{"formula": "zinc-blende ZnSe", "case": "(110)-oriented surface, t_film = 10.0 Å", "observed": "surface energy = 0.6 J/m² ((110) face, fracture energy, fracture experiments)", "xc": "GGA-PBE", "remark": "doubtful: it includes the strain energy of another functional's geometry", "E_surf [J m⁻²]": 0.4}
{"formula": "Pt2SSe3", "sg": "P3m1", "case": "neutral Se vacancy (site 1 of 3), 24-atom cell", "xc": "DFT-LDA", "density of states N(E) averaged over approximately EF ± 0.4 eV [states/eV per atom]": 0.309}